Simulation summary

vacuum-separated Hf0.5Zr0.5O2 (-111) slab containing 6 cation layers and constructed from the monoclinic structure (space group P21/c), Hf and Zr in alternate planes, with 2 H2O taken up on each face, doped with 2 N for O and 1 O vacancy per 44 Å² cell, dopants in the middle layers | one-shot HSE06 on r2SCAN+rVV10 orbitals and geometries (remark: not checked against measurements) | dopant solution energy referenced to NH3 (taken up) and H2O (released): 2.987 eV per N